r2SCAN+rVV10 predicts that FeZr4Ru3Te4 [Pm] has a volumetric mass density of 9.23 g cm⁻³, an energy above the convex hull of competing phases of 284 meV/atom, a cohesive energy of 5.43 eV/atom and a N(EF) of 0.31 per eV per atom.